| crystal | symmetry | case | functional | remark | result |
|---|---|---|---|---|---|
| reactant complex of the gas-phase reaction Al(CH3CH(CH3)O)(CH3)2 + Si(O)(OSiH3)3 → Al(CH3CH(CH3)O)(CH2)(CH3) + Si(OH)(OSiH3)3 | - | doublet; second reactant: a molecular model of a non-bridging oxygen, which is an Si-O radical; surface modeled: silica | ωB97X-D3(BJ) | - | ΔS(298 K, 1 bar) relative to separated reactants -245.0 J/(mol K); internuclear distance R(Al–O) of the additional bond between the two reactant fragments 1.72 Å; Mayer bond order (MBO) of the additional Al–O bond linking the reactants 1.05; Hirshfeld partial charge summed over the first reactant's atoms 0.37 e; excess of spin-up over spin-down electrons on the first reactant's atoms 0.98 |
| β-Ga2O3 | C2/m | Tc on Ga's site, on the Ga site with 6 O neighbours at a mean 2.00 Å, net spin 2 μB at charge +2 and 3 μB at charge +1 | DFT (r2SCAN) | this method missed its lab check | ε(2+/+) − E_v 0.31 eV; E_c − ε(2+/+) 2.72 eV |
| 8-formula-unit SrTiO3 perovskite supercell with 7 Ca substituted for Sr | - | one quasi-random cell, stress-free, space group Pm, pseudocubic axes a ≤ b ≤ c, single domain at 0 K and fixed strain | DFT (PBEsol) | the same calculation in r2SCAN+rVV10 missed its lab check; functionals disagree on how polar it is; seems to include a switch that may be irreversible; the cell is polar, so this may be a frozen ferroelectric's response; omits the quantum motion that keeps real SrTiO3 non-polar | b-axis large-signal dielectric constant κ for a ±1 MV/cm field swing 225; induced polarisation along the b axis at 1 MV/cm, in the stiffer sense 13.18 μC/cm2; stored energy density U under an electric field of 1 MV/cm in the less polarizable sense along b 4.74 J/cm³; P(1 MV/cm) − P(0) along the softer sense of b 26.50 μC/cm2; charged energy density for a b-axis field of 1 MV/cm with the dielectrically softer polarity 5.63 J/cm³ |
| CsCl-type ScAl | - | r2SCAN-relaxed structure | hybrid DFT (HSE06) | - | Fermi velocity averaged over the Fermi surface 6.46 ×10⁵ m/s |
| adsorbed CO on amorphous InGaZnO4 at an OH coverage of 6.9 groups per nm² | - | coverage 0.86 per nm², reacted: CHO2 (with OH from the surface, on In and Zn) | HSE06-D3//r2SCAN+rVV10 | not checked against measurements; one small patch, and a learned potential made the glass; the surface is metastable, as it has a lower form; other products may be lower | reactive adsorption energy E_ads vs. gas-phase adsorbate (more negative = stronger binding) -0.56 eV |
| the gas-phase dissociative electron attachment e⁻ + CuCl(CNMe) → CuCl + CNMe⁻ (as loosely held pieces) | - | CNMe: methyl isocyanide | r2SCAN-D4//ωB97X-D3(BJ) | not checked against measurements | thermochemical threshold at 0 K 2.77 eV |
| monoclinic ZrO2 | P21/c | C on O's site next to interstitial H, charge 0, spin 1/2, on the O site with 3 Zr at a mean 2.09 Å, about C1 symmetry, nucleus: C with 1 H at 1.10 Å and 3 Zr at 2.20 to 2.33 Å, part of the defect and with the most spin | PBEsol on HSE06 geometries | this charge is never the stable one | carbon-13 contact hyperfine coupling 45.3 MHz; dipolar ¹³C hyperfine coupling constant T (A∥ = a_iso + 2T) 57.5 MHz; spin-up minus spin-down electron count in the atom's Voronoi cell 0.630 electrons |
| vacuum-separated HfO2 (001) slab containing 6 cation planes and constructed from the tetragonal structure (space group P42/nmc) | - | ε_∥ = +3% (biaxial), both faces clean, symmetry constraints on, (hkl) in the 3.6 × 3.6 × 5.2 Å setting | r2SCAN+rVV10 | not checked against measurements; keeps its phase only while its symmetry is held | cation layer 1 effective coordination number (layers numbered from the surface, mean of top and bottom) 4.6; cation layer 2 effective coordination number (layers numbered from the surface, mean of top and bottom) 5.7; cation layer 3 effective coordination number (layers numbered from the surface, mean of top and bottom) 6.1 |
| Mg2Ir5AlB2 | P4/mbm | r2SCAN structure | DFT (PBEsol) | - | resistivity–mean free path product for transport along a, constant-λ approximation 21.0 ×10⁻¹⁶ Ω m²; resistivity–mean free path product for transport along c, constant-λ approximation 9.51 ×10⁻¹⁶ Ω m²; product of bulk resistivity and electron mean free path ρ_0λ (constant λ, conductivity averaged over directions) 15.0 ×10⁻¹⁶ Ω m² |
| amorphous SiO2 surface bearing 4.1 Si-CH3 groups per square nanometer | - | etch step (*O)2Si(CH3)2 + HF(g) → (*O)2SiF(CH3) + CH4(g) (HF replacing CH3), reacting Si: initial d(Si-O) = 1.64, 1.65 Å, d(Si-C) = 1.84, 1.85 Å, 1.84 Å bond broken, 1.45 nm² supercell | r2SCAN+rVV10 | one patch of a glass that a learned potential made; one site of one small amorphous model | energy of the highest occupied state of the initial slab, referenced to vacuum -7.25 eV; lowest unoccupied level of the slab relative to the vacuum level before reaction -1.11 eV; change in outward dipole moment per cell from the initial surface to the transition state -0.27 e Å |
| atomic H adsorbed on fluorinated wurtzite ZnO(10-10), with 11.9 F per nm² | - | at an adsorbate coverage of 0.75 per square nanometre | r2SCAN+rVV10 | not checked against measurements; a self-trapped state could be lower; the gap nearly closes, so it's sensitive to the cell and method; the surface is metastable, as it has a lower form; a bond of the surface opens | adsorbate binding energy E_b (more negative = stronger binding) -2.63 eV; E_ads (vs. ½ H2) -0.29 eV |
| bare (110) face of tungsten | - | reaction Mo(CO)6 → Mo(CO)5* + CO* at a full inhibitor layer of octylphosphonic acid (bound by OctPO3H2 → PC8H18O3* + ½ H2; 5.4 per nm²), less one molecule per cell,, 10 Pa gas pressure, 1.48 nm² cell | transition-state theory on optB88-vdW//r2SCAN+rVV10 | not checked against measurements; from a constrained structure, not a true saddle; the final products' energy is unknown; the inhibitors move aside, over an unknown barrier; the reference layer relaxed to a lower form; the top may be a constrained point on the way into the layer; with estimated vibrations | base-10 logarithm of the per-site net rate in s⁻¹ at 150 °C, assuming no competing reactions -42.8; base-10 logarithm of the per-site net rate in s⁻¹ at 250 °C, assuming no competing reactions -34.8; base-10 logarithm of the per-site net rate in s⁻¹ at 350 °C, assuming no competing reactions -29.2 |
| amorphous In-Ga oxide (In:Ga = 3:1) | - | In atom (neighbours O at 2.15, 2.17, 2.17, 2.19, 2.19 and 2.23 Å; nearest metal In at 3.19 Å; 2.63 Å from the defect) at interstitial H (charge +1; as a hydroxyl; nearest metals In at 2.6 Å, In at 2.6 Å, Ga at 2.8 Å, In at 2.8 Å and In at 3.2 Å) | r2SCAN ΔSCF | not checked against measurements; a learned potential made the glass; includes a lasting rearrangement of the glass; without the cell's charged background, about 0.2 eV higher per unit of positive charge | In 3d core-level shift (CLS) from the mean In binding energy in the pristine film -0.12 eV |
| bare cubic TaN(100), distorted | - | surface N atom (bonded to Ta, and to 2 Si of the adsorbate; 1.3 Å above the adsorbate-free surface's top heavy atom) beside reacted trisilylamine (split into SiH2 (on N and Ta), 3 × H (on Ta) and H4NSi2 (on N and Ta)), coverage 0.65 per nm² | PBEsol ΔSCF on r2SCAN+rVV10 geometries | its lab check passed, but had no case like this; the thin slab distorts; the surface is metastable, as it has a lower form; the slab is probably too thin, so it may be 0.4 eV off; other products may be lower | BE(N 1s) relative to the Fermi edge with single-line experimental calibration 396.84 eV; N 1s CLS relative to the substrate component -1.80 eV |
| fcc rhodium metal | - | diffusion of the Mg_Rh-V_Rh complex, path: the lowest for long-range travel | DFT (r2SCAN) | - | migration barrier 1.91 eV |
| bare Cu(111) | - | one impact of a neutral 25 eV Ar atom, incident along the normal, aimed at a point 0.1 Å from the highest Cu atom, on a line that passes 0.10 Å from Cu at the top and 1.36 Å from Cu 2.1 Å below the top, slab at 0 K, depths below the host's highest atom, negative above it | r2SCAN molecular dynamics | one trajectory, not a mean | substrate kinetic energy E_k at 46.7 fs 11.08 eV; substrate kinetic energy E_k at 62.3 fs 14.36 eV; substrate kinetic energy E_k at 78.6 fs 10.13 eV; substrate kinetic energy E_k at 94.9 fs 10.54 eV; substrate kinetic energy E_k at 135.6 fs 5.82 eV; substrate kinetic energy E_k at 176.7 fs 5.32 eV |